Simulation summary

Q: What does DFT-r2SCAN give for an O atom (bonded to 3 In and 1 Ga; 3.06 Å from the defect) at an O vacancy (charge 0; the missing O was bonded to 2 In and 1 Ga; nearest metals In at 1.7 Å, In at 1.9 Å, Ga at 2.6 Å, Ga at 3.1 Å and Ga at 3.4 Å) in a-InGaZnO (In:Ga:Zn = 3:2:1) (remark: such values missed their lab check; a learned potential made the glass)?
A: The ¹⁷O quadrupole coupling constant (C_Q) is 3.85 MHz and the electric field gradient asymmetry parameter is 0.28.

Task: estimate the LAK on r2SCAN geometries result for an O atom (of a hydroxyl; neighbours Ga at 1.89 Å (which has 4 O), Zn at 2.07 Å (4 O); H at 0.968 Å; 0.97 Å from the defect) at interstitial H (charge -1; as a hydroxyl; nearest metals Ga at 2.4 Å, Zn at 2.6 Å, Zn at 2.7 Å, Zn at 3.1 Å and Ga at 3.2 Å) in a-GaZnO (Ga:Zn = 2:1) (remark: such values missed their lab check; a learned potential made the glass; metals trap two of the electrons).
Answer: ¹⁷O quadrupole coupling constant (C_Q) -7.10 MHz and electric field gradient asymmetry parameter 0.67

Q: What does HSE06 on r2SCAN geometries give for an O atom (bonded to 2 In and 2 Zn; 3.94 Å from the defect) (the lower in coupling of 2 such) at an O vacancy holding two H (charge +2; as one H on metal and a hydroxyl; the missing O was bonded to 2 In and 2 Zn; nearest metals In at 2.1 Å, Zn at 2.1 Å, Zn at 2.4 Å, In at 2.8 Å and Zn at 3.0 Å) in a-InZnO (In:Zn = 1:2) (remark: such values missed their lab check; a learned potential made the glass)?
A: The ¹⁷O quadrupole coupling constant (C_Q) is -2.41 MHz.

Task: estimate the LAK on r2SCAN geometries result for an O atom (bonded to 2 Ga and 1 Zn; 3.32 Å from the defect) at interstitial H (charge +1; as a hydroxyl; nearest metals Ga at 2.5 Å, Zn at 2.5 Å, Zn at 2.6 Å, In at 2.8 Å and Ga at 3.0 Å) in amorphous In-Ga-Zn oxide (In:Ga:Zn = 1:2:1) (remark: such values missed their lab check; a learned potential made the glass).
Answer: ¹⁷O quadrupole coupling constant (C_Q) 4.39 MHz

Q: What does LAK on r2SCAN geometries give for an O atom (bonded to 1 In and 2 Ga; 3.46 Å from the defect) at interstitial H (charge +1; as a hydroxyl; nearest metals Zn at 2.5 Å, Zn at 2.5 Å, In at 2.7 Å, In at 2.7 Å and In at 2.7 Å) in a-InGaZnO (In:Ga:Zn = 1:1:2) (remark: such values missed their lab check; a learned potential made the glass; includes a lasting rearrangement of the glass)?
A: The ¹⁷O quadrupole coupling constant (C_Q) is -3.59 MHz.

Q: What does DFT-r2SCAN give for an O atom (bonded to 1 In, 1 Ga and 2 Zn; 3.38 Å from the defect) at interstitial H (charge -1; as a hydroxyl; nearest metals Zn at 2.3 Å, Zn at 2.4 Å, Zn at 2.5 Å, In at 2.9 Å and Zn at 2.9 Å) in amorphous In-Ga-Zn oxide (In:Ga:Zn = 5:1:6) (remark: such values missed their lab check; a learned potential made the glass; it may ionize in a larger cell; metals trap two of the electrons, and in HSE06 such forms are almost never as stable as charge +1; includes a lasting rearrangement of the glass)?
A: The ¹⁷O quadrupole coupling constant (C_Q) is -4.25 MHz and the electric field gradient asymmetry parameter is 0.75.

Task: estimate the r2SCAN with semicore states result for an O atom (bonded to 3 Ga at 1.88 to 1.90 Å) in amorphous Ga2O3 (defect-free, quenched sample 6) (remark: such values missed their lab check; a learned potential made the glass).
Answer: ¹⁷O quadrupole coupling constant (C_Q) 4.61 MHz

Task: estimate the LAK on r2SCAN geometries result for an O atom (bonded to 1 In and 3 Zn at 1.96 to 2.22 Å) in a-InZnO (In:Zn = 1:3) (defect-free quenched configuration #5) (remark: such values missed their lab check; a learned potential made the glass; the sign means little, as η is near 1).
Answer: ¹⁷O quadrupole coupling constant (C_Q) 1.73 MHz

Task: estimate the HSE06 on r2SCAN geometries result for an O atom (bonded to 3 In and 1 Ga; 3.79 Å from the defect) at interstitial H (charge -1; as a hydroxyl; nearest metals In at 2.5 Å, In at 2.7 Å, In at 2.7 Å, In at 2.7 Å and In at 2.8 Å) in a-InGaO (In:Ga = 2:1) (remark: such values missed their lab check; a learned potential made the glass; metals trap two of the electrons, and in HSE06 such forms are almost never as stable as charge +1; includes a lasting rearrangement of the glass).
Answer: ¹⁷O quadrupole coupling constant (C_Q) -2.61 MHz

Q: What does DFT-r2SCAN give for an O atom (bonded to 1 In and 2 Ga; 2.46 Å from the defect) at an O vacancy with one H 3.6 Å away (charge -1; as H on metal; the missing O was bonded to 2 In and 1 Ga; the metals nearest to the vacant site are Zn at 1.5 Å, In at 1.9 Å, Zn at 2.1 Å, Zn at 2.6 Å and Ga at 3.0 Å) in amorphous InGaZnO4 (cooled at 270 K/ps) (remark: such values missed their lab check; a learned potential made the glass; metals trap two of the electrons, and in HSE06 such forms are almost never as stable as charge +1; includes a lasting rearrangement of the glass)?
A: The ¹⁷O quadrupole coupling constant (C_Q) is 4.63 MHz and the electric field gradient asymmetry parameter is 0.65.

Task: estimate the HSE06 on r2SCAN geometries result for an O atom (bonded to 4 Zn; 3.63 Å from the defect) at an O vacancy with one H 3.7 Å away (charge -1; as H on metal; the missing O was bonded to 1 Ga and 3 Zn; the metals nearest to the vacant site are Ga at 1.3 Å, Ga at 1.7 Å, Zn at 2.3 Å, Zn at 3.3 Å and Zn at 3.4 Å) in a-InGaZnO (In:Ga:Zn = 1:3:6) (remark: such values missed their lab check; a learned potential made the glass; metals trap two of the electrons, and in HSE06 such forms are almost never as stable as charge +1).
Answer: ¹⁷O quadrupole coupling constant (C_Q) 2.32 MHz

Q: What does LAK on r2SCAN geometries give for an O atom (bonded to 2 In and 2 Ga; 2.97 Å from the defect) at an O vacancy (charge +2; the missing O was bonded to 1 In, 2 Ga and 1 Zn; nearest metals In at 2.4 Å, Ga at 2.5 Å, Zn at 2.7 Å, Ga at 2.8 Å and Zn at 3.2 Å) in a-InGaZnO (In:Ga:Zn = 1:4:1) (remark: such values missed their lab check; a learned potential made the glass; includes a lasting rearrangement of the glass)?
A: The ¹⁷O quadrupole coupling constant (C_Q) is 1.29 MHz.

Task: estimate the LAK on r2SCAN geometries result for an O atom (bonded to 1 In and 2 Ga; 2.90 Å from the defect) at an O vacancy holding one H (charge -1; as H on metal; the missing O was bonded to 1 In and 2 Ga; nearest metals Ga at 1.8 Å, In at 2.1 Å, Ga at 2.4 Å, In at 3.0 Å and Ga at 3.6 Å) in amorphous In-Ga oxide (In:Ga = 1:2) (remark: such values missed their lab check; a learned potential made the glass; it may ionize in a larger cell; metals trap two of the electrons, and in HSE06 such forms are almost never as stable as charge +1).
Answer: ¹⁷O quadrupole coupling constant (C_Q) 5.11 MHz

Task: estimate the r2SCAN with semicore states result for an O atom (bonded to 3 In at 2.05 to 2.11 Å) in amorphous form of In2O3 (defect-free quenched configuration #5) (remark: such values missed their lab check; a learned potential made the glass).
Answer: ¹⁷O quadrupole coupling constant (C_Q) 5.39 MHz

Q: What does LAK on r2SCAN geometries give for an O atom (bonded to 2 In and 2 Ga; 2.44 Å from the defect) at an O vacancy holding two H (charge 0; as two H on metals; the missing O was bonded to 3 In and 1 Ga; nearest metals In at 2.1 Å, Ga at 2.2 Å, In at 2.3 Å, In at 2.4 Å and In at 3.3 Å) in a-InGaO (In:Ga = 3:1) (remark: such values missed their lab check; a learned potential made the glass)?
A: The ¹⁷O quadrupole coupling constant (C_Q) is 3.17 MHz.

Q: What does DFT-r2SCAN give for an O atom (bonded to 1 In, 1 Ga and 2 Zn; 2.46 Å from the defect) at an O vacancy with one H 2.6 Å away (charge -1; as H on metal; the missing O was bonded to 3 In and 1 Zn; the metals nearest to the vacant site are In at 1.8 Å, Zn at 2.3 Å, In at 2.3 Å, In at 2.6 Å and Zn at 2.8 Å) in a-InGaZnO (In:Ga:Zn = 2:1:3) (remark: such values missed their lab check; a learned potential made the glass; it may ionize in a larger cell; metals trap two of the electrons, and in HSE06 such forms are almost never as stable as charge +1)?
A: The ¹⁷O quadrupole coupling constant (C_Q) is 3.03 MHz and the electric field gradient asymmetry parameter is 0.55.

Q: What does LAK on r2SCAN geometries give for an O atom (bonded to 2 Ga and 1 Zn; 2.79 Å from the defect) at an O vacancy (charge 0; the missing O was bonded to 3 Ga and 1 Zn; nearest metals Ga at 1.4 Å, Ga at 1.8 Å, Zn at 2.6 Å, Ga at 2.8 Å and Ga at 3.5 Å) in amorphous Ga-Zn oxide (Ga:Zn = 5:1) (remark: such values missed their lab check; a learned potential made the glass; includes a lasting rearrangement of the glass)?
A: The ¹⁷O quadrupole coupling constant (C_Q) is 5.34 MHz.

Task: estimate the LAK on r2SCAN geometries result for an O atom (bonded to 2 In and 1 Zn; 2.97 Å from the defect) at an O vacancy holding one H (charge +1; as H on metal; the missing O was bonded to 2 In and 1 Zn; nearest metals In at 2.0 Å, Zn at 2.1 Å, In at 2.1 Å, Zn at 2.9 Å and Ga at 3.6 Å) in a-InGaZnO (In:Ga:Zn = 2:1:2) (remark: such values missed their lab check; a learned potential made the glass).
Answer: ¹⁷O quadrupole coupling constant (C_Q) 4.47 MHz

Q: What does LAK on r2SCAN geometries give for an O atom (bonded to 3 In and 1 Zn; 3.00 Å from the defect) at an O vacancy holding one H (charge -1; as H on metal; the missing O was bonded to 2 In and 2 Zn; nearest metals Zn at 1.7 Å, Zn at 2.0 Å, In at 2.3 Å, In at 2.4 Å and Ga at 3.5 Å) in a-InGaZnO (In:Ga:Zn = 5:1:3) (remark: such values missed their lab check; a learned potential made the glass; it may ionize in a larger cell; metals trap two of the electrons, and in HSE06 such forms are almost never as stable as charge +1; the sign means little, as η is near 1)?
A: The ¹⁷O quadrupole coupling constant (C_Q) is -1.80 MHz.

Task: estimate the DFT-r2SCAN result for an O atom (bonded to 2 Ga and 1 Zn; 2.04 Å from the defect) at an O vacancy (charge +2; the missing O was bonded to 2 Ga and 2 Zn; nearest metals Ga at 1.9 Å, Zn at 2.2 Å, Zn at 2.3 Å, Ga at 3.3 Å and Zn at 3.6 Å) in a-GaZnO (Ga:Zn = 1:1) (remark: such values missed their lab check; a learned potential made the glass; includes a lasting rearrangement of the glass).
Answer: ¹⁷O quadrupole coupling constant (C_Q) 6.12 MHz and electric field gradient asymmetry parameter 0.51

Q: What does HSE06 on r2SCAN geometries give for an O atom (bonded to 1 Ga and 2 Zn; 3.04 Å from the defect) at an O vacancy (charge 0; the missing O was bonded to 1 Ga and 2 Zn; nearest metals Zn at 1.6 Å, Zn at 1.6 Å, Ga at 1.6 Å, Zn at 3.3 Å and Zn at 3.4 Å) in a-GaZnO (Ga:Zn = 1:2) (remark: such values missed their lab check; a learned potential made the glass; the sign means little, as η is near 1)?
A: The ¹⁷O quadrupole coupling constant (C_Q) is 5.33 MHz.

Q: What does HSE06 on r2SCAN geometries give for an O atom (bonded to 4 In; 3.87 Å from the defect) at an O vacancy (charge +2; the missing O was bonded to 1 In and 2 Ga; nearest metals Ga at 2.1 Å, Ga at 2.2 Å, In at 2.8 Å, In at 3.4 Å and In at 3.5 Å) in a-InGaZnO (In:Ga:Zn = 3:1:1) (remark: such values missed their lab check; a learned potential made the glass)?
A: The ¹⁷O quadrupole coupling constant (C_Q) is 2.03 MHz.

Task: estimate the HSE06 on r2SCAN geometries result for an O atom (bonded to 1 In and 2 Ga; 3.48 Å from the defect) at interstitial H (charge +1; as a hydroxyl; nearest metals In at 2.5 Å, In at 2.6 Å, In at 2.8 Å, In at 2.9 Å and Ga at 3.1 Å) in a-InGaZnO (In:Ga:Zn = 2:3:1) (remark: such values missed their lab check; a learned potential made the glass).
Answer: ¹⁷O quadrupole coupling constant (C_Q) 5.62 MHz

Task: estimate the r2SCAN with semicore states result for an O atom (bonded to 1 In, 2 Ga and 1 Zn at 1.96 to 2.16 Å) in a-InGaZnO (In:Ga:Zn = 2:1:1) (defect-free quenched configuration #8) (remark: such values missed their lab check; a learned potential made the glass; the sign means little, as η is near 1).
Answer: ¹⁷O quadrupole coupling constant (C_Q) -1.42 MHz